Relaxed structures from a DFT study of the aqueous cleavage of the In-N bond of In(OH)2(H2O)-NHIn(OH)2(H2O) (a cluster model of InN) by acid hydrolysis with H3O⁺; 3 further explicit waters, hydrolysis

They can include metastable forms and fragments. Learned potentials proposed many of the starting structures.

The products' complex (18 H, 2 In, 1 N and 10 O atoms, charge +1, singlet), relaxed in B3LYP-D4 in a continuum of water:
31
pbc="F F F"
O 1.189 0.122 -2.069
In 0.629 2.066 -1.487
O -2.537 -2.097 2.184
O 0.171 3.564 -2.839
N 2.838 2.673 -1.499
In -0.489 -1.568 1.162
O -0.459 -3.747 0.31
O -0.574 0.502 1.975
O 0.471 -2.257 2.858
O -1.608 -1.046 -0.517
O 1.426 -1.146 0.109
O -1.534 1.322 -1.464
O 0.403 2.369 0.579
H 0.471 -0.299 -2.565
H -3.242 -1.452 2.006
H -0.771 3.527 -3.062
H 1.96 -1.942 -0.04
H -0.531 -4.439 0.989
H -1.182 -3.922 -0.316
H -0.168 0.562 2.854
H 0.214 -3.175 3.033
H 1.335 -0.664 -0.809
H 3.235 2.596 -2.439
H 2.976 3.64 -1.192
H -2.52 -1.361 -0.432
H -2.468 -2.141 3.153
H 3.401 2.078 -0.884
H -2.112 1.893 -0.935
H -1.596 0.381 -1.051
H 1.218 2.699 0.986
H -0.147 1.261 1.401

The reactants' complex (18 H, 2 In, 1 N and 10 O atoms, charge +1, singlet), relaxed in B3LYP-D4 in a continuum of water:
31
pbc="F F F"
O 1.341 1.569 -0.222
In 0.473 -0.232 -1.298
O -1.091 0.976 -2.048
O 1.841 0.527 -3.041
N -0.874 -1.04 0.263
In -1.509 0.458 1.672
O -0.268 2.15 1.681
O -3.169 0.428 2.88
O 2.082 -1.434 -0.688
O -2.664 1.448 -0.061
O -0.044 -0.504 3.169
O -0.113 -1.855 -2.872
O 2.213 -1.15 1.94
H 2.204 1.363 0.172
H -0.753 1.767 -2.492
H 1.843 -0.081 -3.8
H 0.193 0.088 3.9
H 0.733 1.86 0.557
H -0.775 2.94 1.438
H -2.962 -0.045 3.7
H 1.554 1.383 -3.403
H 2.906 -1.155 -1.114
H -0.419 -1.818 0.747
H -2.089 1.314 -0.903
H -3.521 1.034 -0.246
H 0.823 -0.749 2.718
H -1.701 -1.435 -0.193
H -1.045 -1.799 -3.142
H 0.009 -2.763 -2.549
H 2.598 -1.965 2.295
H 2.185 -1.277 0.94
